Simulation summary

1. NH₂-terminated α-cristobalite SiO₂(101) at 4.9 NH₂ nm⁻², etch step (*O)3Si(NH2) + HF(g) → (*O)3SiF + NH3(g) (HF replacing NH2), cell area 1.63 nm²: HSE06-D3(BJ)//r²SCAN+rVV10 with a CCSD(T) cluster correction (remark: not checked against measurements; the surface is metastable, as it has a lower form) initial-state adsorption energy E_ad (negative for binding) -0.58 eV, energy of the separated products relative to the separated reactants -0.68 eV, reaction energy from separated reactants to adsorbed products -1.05 eV, E_des of the gaseous product 0.37 eV
2. H-precovered InN(0001), reaction site excepted, reaction NH3(g) + C2H5* → NH2* + C2H6(g) (exchange with a surface group; the molecule's H atom bonds to the surface group's C atom, and the rest of the molecule stays on the surface) at a surface In atom, θ_H = 0.75 ML, neighbouring In site occupied by H, cell area 1.30 nm²: HSE06-D3(BJ)//r²SCAN+rVV10 (remark: not checked against measurements) pre-reaction adsorption energy, negative when bound -1.60 eV, overall reaction energy, from separated reactants to separated products -0.66 eV, reaction energy from separated reactants to adsorbed products, before desorption -0.60 eV
3. LaCl₃(101̄0), ligand transfer Cl* + HCOOH → HCOO* + HCl, which hands HCOO to a top La atom (originally bonded to 8 Cl), 1.96 nm² supercell: HSE06-D3(BJ)//r²SCAN+rVV10 (remark: not checked against measurements) binding energy of the reactant on the surface before reaction (negative if bound) -1.08 eV, net reaction energy including product desorption, relative to the separated reactants -0.27 eV, reaction energy from the separated reactants to the adsorbed products, before desorption -0.54 eV, E_des(product) 0.26 eV
4. clean AlN(0001̄)-(2×2) surface with Al adatoms, reaction N2H4(g) → NH2* + NH2* (dissociative adsorption; NH2 goes to the Al adatom and NH2 to the N rest atom) at an adatom and the nearest rest atom (bare Al and bare N), 1.00 nm² supercell: ωB97M-V//r²SCAN+rVV10 (remark: not checked against measurements) pre-reaction adsorption energy, negative when bound -2.25 eV, reaction energy relative to the separated reactants -3.35 eV
5. hydrogen-passivated Si(100)-2×1 surface with one H bonded to each dimer Si atom, reaction Si-H* + Ti(NMe2)4 → Si-NMe2* + TiH(NMe2)3 (ligand's swap with surface hydrogen), cell area 1.18 nm²: rev-vdW-DF2//r²SCAN+rVV10 (remark: not checked against measurements) reactant E_ad (negative for exothermic adsorption) -0.66 eV, energy of the separated products relative to the separated reactants 0.44 eV, reaction energy from isolated reactants to adsorbed products (before desorption) -0.14 eV, ΔE_des (gaseous product) 0.58 eV
6. β-Si₃N₄(101̄0) with NH₂ and NH coverages of 4.5 and 4.5 nm⁻², etch step (*N)3Si(NH2) + HCl(g) → (*N)2SiCl(NH2) + *NH (HCl breaking the Si-N back bond), cell area 1.32 nm²: RPBE//r²SCAN+rVV10 (remark: not checked against measurements; a proton is already shared or passed in the adsorbed state) initial-state adsorption energy E_ad (negative for binding) -0.97 eV
7. hydroxylated monoclinic HfO₂(1̄11) with 2.3×10¹⁴ terminal and 2.3×10¹⁴ bridging OH/cm², etch step HBr(g) → Br (on 1 Hf) + H (on 1 O), with the surface's H-O formed, and O-H parted (HBr splitting its H-Br bond, starting over Hf and O), 1.31 nm² supercell: rev-vdW-DF2//r²SCAN+rVV10 (remark: not checked against measurements) binding energy of the reactant on the surface before reaction (negative if bound) -0.52 eV, reaction energy from the separated reactants to the product -1.50 eV
8. Ge(100)-(2×1), with one OH and one H on each dimer, and every OH on the same side of the row, reaction O-H* + TiCl4 → O-TiCl3* + HCl (first ligand exchange), 1.28 nm² cell: HSE06-D3(BJ)//r²SCAN+rVV10 (remark: not checked against measurements) pre-reaction adsorption energy, negative when bound -1.28 eV, overall reaction energy, from separated reactants to separated products -0.70 eV, reaction energy from separated reactants to adsorbed products, before desorption -0.99 eV, energy required to desorb the gaseous product 0.29 eV